First-principles data

Ag1 Br2 Cl1 Cs1 (I4/mmm, no. 139), neutral Cl monovacancy (V_Cl), relative to the pure elements, supercell of 30 atoms by DFT-PBEsol (remark: doubtful) -> defect formation energy 0.91 eV